First-principles data

hybrid DFT (HSE06) gives a Re atom occupying a C lattice site (Re_{C}) in 3C-silicon carbide in F-43m (remark: a further charge may be stable) a lowest stable charge of 0.00 e.
DD-RSH-CAM gives a Re atom occupying an Al lattice site (Re_{Al}) in wurtzite aluminum nitride in P63mc (remark: a charge may not be stable) a lowest stable charge of -3 e.
r²SCAN+rVV10 with HSE06 band edges predicts that a Cl atom occupying a S lattice site (Cl_{S}) in 3R-molybdenum disulfide (on the 3a site with 3 Mo neighbours at a mean 2.40 Å) (remark: a charge may not be stable; this method missed its lab check) has a lowest stable charge of -1 e.
hybrid DFT (HSE06) gives a C atom occupying a N lattice site (C_{N}) in h-boron nitride (remark: not checked against measurements) a lowest stable charge of -1 e.
DD-RSH-CAM predicts that a Cd atom occupying a Ga lattice site (Cd_{Ga}) in ZnInGaO4 (indium gallium zinc oxide) in R3m (remark: a lower state may be missing; a further charge may be stable; this method missed its lab check) has a lowest stable charge of -1 e.
DD-RSH-CAM predicts that a Re atom occupying an Al lattice site (Re_{Al}) in sapphire (alumina) has a lowest stable charge of -2 e.
hybrid DFT (HSE06) predicts that Mo on Sc's site in ScAl7N8 in Cm (an ordered alloy) (remark: a charge may not be stable) has a lowest stable charge of -2 e.